fourth intermediate in the aqueous cleavage of the Si-N bond of Si(NH2)2(OH)-NHSiH3 (a cluster model of silicon nitride) by water (helped by NH3), 3 further explicit waters, etchant at 1 mol/L, associative path; at this point: adduct by ωB97M-V/SMD//B3LYP-D4 => Si-N Wiberg bond order (bond to the leaving group) 0.37, intrinsic atomic orbital charge on the central Si 1.75 e, intrinsic atomic orbital charge on the leaving N -0.93 e
the third intermediate in the aqueous cleavage of the Si-N bond of Si(NH2)2(OH)-NHSiH3 (a cluster model of silicon nitride) by HF2⁻ with NH4⁺, 3 further explicit waters, etchant at 1 mol/L, its parts already together, associative path; at this point: adduct by ωB97M-V/SMD//B3LYP-D4 => Si-N Wiberg bond order (bond to the leaving group) 0.61, intrinsic atomic orbital charge on the central Si 1.83 e, intrinsic atomic orbital charge on the leaving N -1.17 e